Computed values

[PBEsol0] Bi1 S3 Sc3 Se2 Te1, two-dimensional crystal (remark: doubtful: it includes the strain energy of another functional's geometry): E_mix (reference: BiSc3Se2Te4 and BiSc3Se2S4 sheets of the same type) = -5.583 meV per atom
[MACE-MPA-0 (machine-learned potential)] Bi1 S2 Sc3 Se2 Te2, two-dimensional crystal: E_mix (reference: BiSc3Se2Te4 and BiSc3Se2S4 sheets of the same type) = 15.70 meV per atom